Computed values

1. monoclinic CaTiP₂O₈ (C2/m), As_{P}, 1 in 6: GGA-PBEsol (remark: doubtful: the cell isn't fully relaxed) calculated widest gap near the Fermi level 2.381 eV, calculated gap between filled and empty levels 2.381 eV
2. Pd8AuSn2 (C2/m): HSE density of states within about 0.4 eV of the Fermi level 0.295 states/eV per atom
3. WMoC (Pca21), (100) surface, 12.1 Å film: BLYP (remark: doubtful: it includes the strain energy of another functional's geometry) surface energy 2.36 J/m2
4. monoclinic RbAgHgSe$_2$ (C2/m): GGA-PBEsol (remark: without LO-TO splitting) top optical phonon 187 cm-1
5. cubic Pd$_2$AuZn (Fm$\bar{3}$m): PET-OMat-S (machine-learned potential) energy of formation -0.35 eV/atom
6. tetragonal CaZr$_2$Pd$_9$ (P4/mmm), neutral Pd vacancy (site 3 of 4), supercell of 24 atoms: GGA-PBEsol density of states within about 0.4 eV of the Fermi level 0.388 states/eV per atom
7. (100) tetragonal WPt$_2$Ni surface (I4/mmm), 9.5 Å thick film: r²SCAN work function 5.37 eV
8. monoclinic rubidium tin trichloride (RbSnCl$_3$) (P2$_1$/m), (001) face, 7.8 Å thick film: HSE calculated smallest direct gap 4.799 eV
9. orthorhombic PdNi$_5$Te$_4$Se$_4$ (Imm2): r²SCAN calculated band gap 0.00 eV
10. Zr4CoPt (P4/mcc), (101) surface, 6.2 Å film: HSE03 work function 3.60 eV
11. tetragonal Ba$_4$Nb$_3$O$_{10}$ (I4/mmm), neutral O vacancy (site 2 of 4), 34 atoms per supercell, pure elements as reference: MACE-MPA-0 (machine-learned potential) defect formation energy 5.69 eV
12. (110) monoclinic BaPt$_2$Sb$_2$ surface (C2/m), 19.1 Å thick film: r2SCAN+rVV10+SOC work function 3.85 eV